Calculated properties

Q: What does hybrid DFT (HSE06) give for a Ga atom (bonded to 4 N at 1.94 to 1.96 Å; 6.3 Å into the GaN from the interface) in a stack of SiO<sub>2</sub> layer on the (1-100) surface of GaN (remark: one small model of the interface)?
A: The ground-state intrinsic atomic orbital charge q<sub>IAO</sub> of Ga is 0.85 e.

Q: What does hybrid DFT (HSE06) give for a Ga atom (bonded to 3 O at 1.82 to 1.94 Å and 1 In at 2.59 Å; 1.5 Å from the defect's centre; 2.4 Å into the amorphous InGaZnO4 from the interface) at an O vacancy (charge 0; 1.3 Å into the amorphous InGaZnO4 from the interface) in a stack of amorphous SiO<sub>2</sub>/amorphous InGaZnO<sub>4</sub> heterostructure (remark: one small model of the interface; includes a wider rearrangement of the stack)?
A: The ground-state intrinsic atomic orbital charge q<sub>IAO</sub> of Ga is 0.68 e.

Q: What does hybrid DFT (HSE06) give for a Ga atom (bonded to 3 O at 1.88 to 1.94 Å and 1 N at 1.90 Å; bonded to the added N; at the interface) at an O vacancy with 2 N in place of 2 O beside it (charge 0; 1.1 Å into the amorphous InGaZn4O7 from the interface) in a stack of amorphous HfO2 on amorphous InGaZn4O7 (remark: one small model of the interface; includes a wider rearrangement of the stack)?
A: The ground-state intrinsic atomic orbital charge q<sub>IAO</sub> of Ga is 0.82 e.

Q: What does hybrid DFT (HSE06) give for a Ga atom (bonded to 4 O at 1.81 to 1.90 Å; 0.5 Å into the amorphous InGa3Zn2O8 from the interface) in a stack of amorphous Al<sub>2</sub>O<sub>3</sub>/amorphous InGa<sub>3</sub>Zn<sub>2</sub>O<sub>8</sub> heterostructure (remark: one small model of the interface)?
A: The ground-state intrinsic atomic orbital charge q<sub>IAO</sub> of Ga is 1.08 e.